Task: estimate the harmonic transition-state theory on rev-vdW-DF2 result for the elementary step Ti(CH3)Cl3(ads) + H(ads) → TiCl3(ads) + CH4(ads) on the Al-terminated (110) surface of Al3Ti (remark: this method missed its lab check on barriers; the barrier may be far too high, as the path may not begin at the reactant's lowest pose).
Answer: base-10 logarithm of the per-site forward rate constant in s⁻¹ at 200 °C and unit coverages 3.3, base-10 logarithm of the per-site forward rate constant in s⁻¹ at 300 °C and unit coverages 5.1, base-10 logarithm of the per-site forward rate constant in s⁻¹ at 400 °C and unit coverages 6.4 and base-10 logarithm of the per-site reverse rate constant in s⁻¹ at 300 °C and unit coverages 1.2